Computed values

revPBE predicts that a slab model of the (001) surface of HNb (slab thickness of about 8 Å) has a WF of 3.53 eV. DFT-PBE gives the (10-10) face of NiAs-type PV (10.7 Å slab) a WF of 4.73 eV. DFT-r2SCAN predicts that the (0001) face of Au2Cu (No. 164) (6.7 Å slab) has a WF of 4.91 eV. DFT-r2SCAN gives an As-on-S substitution (3-fold site) in a sheet of Bi4S3Te3 (substituted fraction x = 1/6) (remark: doubtful) a WF of 5.86 eV. DFT-PBEsol gives the (001) surface of δ′-Ti2N (I41/amd) (11.0 Å film) a WF of 3.59 eV. optB88-vdW gives a slab model of the (001) surface of AuSn4 (around 10 angstroms thick, outermost tin swapped out for bismuth) a WF of 4.14 eV. RPBE gives the (100) face of CSTi4 (No. 119) (4.5 Å slab) a WF of 3.17 eV. DFT-PBEsol gives the (0001) face of Na (No. 194) (9.3 Å slab) a WF of 2.99 eV. Experimentally, Na (bcc, Im-3m) has a work function of 2.75 eV. DFT-PBEsol gives the (010) surface of Hf2ZrTiN4 (C2/m) (4.7 Å film) (remark: doubtful: the cell isn't fully relaxed) a WF of 3.43 eV. DFT-PBEsol predicts that a slab model of the (110) surface of CoNiSi2 (approximately 9 Å in thickness, {110}-oriented in the parent tetragonal frame, copper in place of the outermost cobalt) has a WF of 4.73 eV. DFT-r2SCAN gives the (010) face of Al5CoNi (No. 8) (7.0 Å slab) a WF of 4.32 eV. PBE+D3 gives a 2D sheet of CuI2O2Sr2 (No. 139) (2 layers thick) a WF of 5.85 eV.